Simulation summary

compound	symmetry	system	method	remark	result
Ag₂Ni₂CoRh	P1	-	HSE12s	-	D(E) averaged from about 0.4 eV below to about 0.4 eV above E_F 0.277 states/eV per atom; spin polarization P close to the Fermi level -14.19 %
GaZn₇La₂	P-4m2	neutral Zn vacancy (V_Zn) (site 3 of 5), simulation box of 30 atoms	r2SCAN+SOC	-	D(E) averaged from about 0.4 eV below to about 0.4 eV above E_F 0.540 states/eV per atom
Hf2CrIn	P4/mmm	Sn substituting for In, 1 in 8	OFR2	-	D(E) averaged from about 0.4 eV below to about 0.4 eV above E_F 0.665 states/eV per atom
RhRu₅	R32	neutral Rh vacancy (V_Rh), simulation box of 24 atoms	DFT-HSE06	-	D(E) averaged from about 0.4 eV below to about 0.4 eV above E_F 0.746 states/eV per atom
Zn₄ZrHf	F-43m	-	LAK	-	D(E) averaged from about 0.4 eV below to about 0.4 eV above E_F 0.901 states/eV per atom
HfZr2Co	Cmc21	-	OFR2	-	D(E) averaged from about 0.4 eV below to about 0.4 eV above E_F 1.208 states/eV per atom
Sn₄AgNi₂	R-3m	Mn substitutional on Ni (Mn_Ni), 1-in-8 replacement	DFT-PBEsol	-	D(E) averaged from about 0.4 eV below to about 0.4 eV above E_F 0.408 states/eV per atom; spin polarization P close to the Fermi level -7.33 %; total magnetic moment per cell 2.379 μB; largest single-site spin moment (m_max) 2.505 μB
Al₂₅Sc₂Ti₉	C2	large pair separation	DFT-r2SCAN	-	D(E) averaged from about 0.4 eV below to about 0.4 eV above E_F 0.529 states/eV per atom; pair binding energy (negative = bound) 0.620 eV
Mo₄Ta₂C₃	C2/m	neutral C vacancy (V_C) (next to 2 Mo and 4 Ta), simulation box of 27 atoms	DFT-r2SCAN	-	D(E) averaged from about 0.4 eV below to about 0.4 eV above E_F 0.499 states/eV per atom
Al₂Mo₅W	P-4m2	-	rev-vdW-DF2	-	D(E) averaged from about 0.4 eV below to about 0.4 eV above E_F 0.434 states/eV per atom
HgRbCsF₆	P3m1	neutral H interstitial defect (Hᵢ), simulation box of 27 atoms	DFT-r2SCAN	doubtful: the cells may differ in a second way, such as a distortion that only some of them made, so their differences needn't come from the stated change	D(E) averaged from about 0.4 eV below to about 0.4 eV above E_F 0.465 states/eV per atom
Cu₃SbS₄	P-43m	As substitutional on S (As_S), x_As = 12.5%	DFT-r2SCAN	-	D(E) averaged from about 0.4 eV below to about 0.4 eV above E_F 0.381 states/eV per atom
AuCu5Sn6	R-3	-	DFT-PBEsol	-	D(E) averaged from about 0.4 eV below to about 0.4 eV above E_F 0.338 states/eV per atom
CrSc₆Te₂	P-62m	-	TM	-	D(E) averaged from about 0.4 eV below to about 0.4 eV above E_F 0.777 states/eV per atom
Sn₃Co₂La₉	P-3m1	-	DFT (LDA)	-	D(E) averaged from about 0.4 eV below to about 0.4 eV above E_F 0.917 states/eV per atom
Hf₂Sc₇	P-31m	neutral Sc vacancy (V_Sc) (next to 6 Hf and 6 Sc), simulation box of 27 atoms	DFT-PBEsol	-	D(E) averaged from about 0.4 eV below to about 0.4 eV above E_F 1.552 states/eV per atom
Co₂YSi₂	I4/mmm	-	DFT (LDA)	-	D(E) averaged from about 0.4 eV below to about 0.4 eV above E_F 0.611 states/eV per atom
Sr2RhNi3Sb4	C222	Pd substituting for Ni (4-fold site), 1 in 9	DFT-HSE06	-	D(E) averaged from about 0.4 eV below to about 0.4 eV above E_F 0.428 states/eV per atom
Al₅Co₂RhRu₂	P1	-	DFT-r2SCAN	-	D(E) averaged from about 0.4 eV below to about 0.4 eV above E_F 0.406 states/eV per atom
Fe₃Ge	Pm-3m	Pt substitutional on Ge (Pt_Ge), 1-in-8 replacement	DFT-HSE06	-	D(E) averaged from about 0.4 eV below to about 0.4 eV above E_F 0.371 states/eV per atom; spin polarization P close to the Fermi level -30.33 %; total magnetic moment per cell 66.15 μB; largest single-site spin moment (m_max) 2.957 μB
Nb6VPt	I4/mmm	neutral Nb-on-Pt antisite, 32-atom cell	DFT-HSE06	-	D(E) averaged from about 0.4 eV below to about 0.4 eV above E_F 0.784 states/eV per atom
niobium subcarbide	Pnma	Mn substitutional on Nb (Mn_Nb) (site 2 of 2), 1-in-16 replacement	DFT (LDA)	-	D(E) averaged from about 0.4 eV below to about 0.4 eV above E_F 0.490 states/eV per atom; spin polarization P close to the Fermi level -0.66 %; total magnetic moment per cell 0.644 μB; largest single-site spin moment (m_max) 0.749 μB
tantalum(IV) sulfide	Cmcm	-	MS-PBEl	-	D(E) averaged from about 0.4 eV below to about 0.4 eV above E_F 0.616 states/eV per atom
Co4NiCu	P3m1	Fe substituting for Co (site 4 of 8), 12.5% Fe	DFT-PBEsol	-	D(E) averaged from about 0.4 eV below to about 0.4 eV above E_F 0.985 states/eV per atom; spin polarization P close to the Fermi level -49.22 %; total magnetic moment per cell 14.74 μB; largest single-site spin moment (m_max) 2.135 μB